Calculated properties

Calculations on L12 AuCu3 (space group Pm-3m) with DFT (PBEsol) (remark: doubtful) yield a Fermi velocity averaged over the Fermi surface of 8.274 10⁵ m/s.
With PW91, we obtain for HfMo (space group P-6m2, #187) (remark: doubtful) a Fermi velocity averaged over the Fermi surface of 2.848 10⁵ m/s.
With DFT (PBE), we obtain for Ag$_{2}$AuSb (space group P3m1, #156) (remark: doubtful) a Fermi velocity averaged over the Fermi surface of 9.600 10⁵ m/s, a (ρλ)_avg over directions of 9.901 10⁻¹⁶ Ω m² and a ρ$_{0}$ × λ (∥ c) of 12.56 10⁻¹⁶ Ω m².
With revPBE, we obtain for Mg2PdZn (space group P4/mmm) (-0.5% uniaxial strain along [001]) (remark: doubtful) a Fermi velocity averaged over the Fermi surface of 9.905 10⁵ m/s.